Calculated properties

Ti5Se4 [I4/m], Na substituting for Ti (7-fold site), 6.67% Na by v2-sregTM -> density of states within about 0.4 eV of the Fermi level 0.798 states/eV per atom
LaYSc2Pt4 [P4/mmm, no. 123] by vdW-DF2 -> density of states within about 0.4 eV of the Fermi level 0.727 states/eV per atom
Ca2GaAl [Cmcm, no. 63] by v2-sregTM -> density of states within about 0.4 eV of the Fermi level 0.607 states/eV per atom
FeInGaO4 [Imma, no. 74], Ga_Fe^0, 28-atom cell by r2SCAN -> density of states within about 0.4 eV of the Fermi level 0.140 states/eV per atom, spin polarisation near the Fermi level -71.18 %, net spin moment of the cell 11.79 μB, largest spin moment on one atom 3.531 μB
Sr2Pt2SiGe5 [Amm2, no. 38] by PBEsol -> density of states within about 0.4 eV of the Fermi level 0.320 states/eV per atom
Ti2VGe2 [P4/mbm], neutral Ge-on-V antisite, 30-atom cell by HISS -> density of states within about 0.4 eV of the Fermi level 0.356 states/eV per atom
In3S4 [Fd-3m] by r2SCAN -> density of states within about 0.4 eV of the Fermi level 0.329 states/eV per atom
MgTiIrRh [F-43m, no. 216], Mg_Ir^0, 32-atom cell by r2SCAN -> density of states within about 0.4 eV of the Fermi level 0.280 states/eV per atom
Nb2Cr [I4/mmm], neutral Nb-on-Cr antisite, 27-atom cell by HSEsol -> density of states within about 0.4 eV of the Fermi level 0.832 states/eV per atom
ZrFe10Si2 [C2/m, no. 12], Vac_Si^0, 26-atom cell by r2SCAN -> density of states within about 0.4 eV of the Fermi level 0.596 states/eV per atom, spin polarisation near the Fermi level -28.44 %, net spin moment of the cell 47.93 μB, largest spin moment on one atom 2.877 μB
CoPtNiSi3 [R3m, no. 160] by r2SCAN -> density of states within about 0.4 eV of the Fermi level 0.451 states/eV per atom
TiMoC2 [R-3m], V substituting for Mo, 1 in 7 by WC -> density of states within about 0.4 eV of the Fermi level 0.363 states/eV per atom
Hf3Zr3B3N2 [Cm, no. 8] by revTPSS -> density of states within about 0.4 eV of the Fermi level 0.412 states/eV per atom
ZrCoGe [Pnma] by HSE06 -> density of states within about 0.4 eV of the Fermi level 0.489 states/eV per atom
NbSi3C4 [Pm, no. 6], C_Si^0 (site 1 of 6), 32-atom cell by HSE06 -> density of states within about 0.4 eV of the Fermi level 0.129 states/eV per atom
Ti2PdIn [P4/mmm, no. 123], Ag_Pd, 1 in 8 by PBEsol -> density of states within about 0.4 eV of the Fermi level 1.159 states/eV per atom